Simulation summary

GeSi2 in Cm, no. 8, As(Si) center (site 8 of 8), substitution level 1/16; PBEsol; substitution energy E_sub 0.40 eV
HfZr2N3 in I4/mmm, (110) surface, 9.1 Å film; PBEsol; electronic density of states near the Fermi level (within about 0.2 eV) 0.381 states/eV per atom
ordered Sn0.25Si0.75 in P1, no. 1; PBEsol; theoretical band gap Eg 0.00 eV
CsCl-type LiAg in Pm-3m, (110) surface, 13.2 Å film; PBEsol (remark: doubtful); electronic density of states near the Fermi level (within about 0.2 eV) 0.310 states/eV per atom
In2Si2O7(110) in C2/m, no. 12, 15.6 Å thick film; HSE06@PBE; theoretical minimum vertical band gap 4.391 eV
K3Ag6Nb2PS12 in I222, no. 23; PBE; formation enthalpy -0.63 eV/atom
Sn2Si6C7Ge in P3m1; PBEsol; electronic density of states near the Fermi level (within about 0.4 eV) 0.113 states/eV per atom
chalcopyrite CuGaSe2(110), 7.8 Å thick film; PBE (remark: doubtful: it includes the strain energy of another functional's geometry); E_surf 0.30 J/m^2
Hf2CN in Pmmn, (010) surface, 6.9 Å film; PBE; electronic density of states near the Fermi level (within about 0.2 eV) 0.234 states/eV per atom
CoPtNi(11-20) in P3m1, no. 156, 6.6 Å thick film; MACE-MPA-0 (machine-learned potential); E_surf 2.09 J/m^2
ordered Ga0.8Al0.2As(11-20) in Cm, no. 8, 6.0 Å thick film; LDA; ionization energy 5.25 eV
Li2AgP in P63/mmc, no. 194; PBEsol; unit-cell edge length a 4.278 angstrom; lattice constant c 7.615 angstrom
ordered In0.25Al0.75As(010) in Cm, no. 8, 4.1 Å thick film; PET-OMAD-S (machine-learned potential); E_surf 0.60 J/m^2
LaPd2Ge2 in I4/mmm, no. 139, O(i)^× center, 25-site supercell; r2SCAN+D3(BJ); electronic density of states near the Fermi level (within about 0.4 eV) 0.477 states/eV per atom
MoAg(010) in P21/m, no. 11, 8.2 Å thick film; MACE-MPA-0 (machine-learned potential); E_surf 1.56 J/m^2
ordered NiSe0.5S0.5(11-20) in P-6m2, no. 187, 7.1 Å thick film; LDA; work function 4.96 eV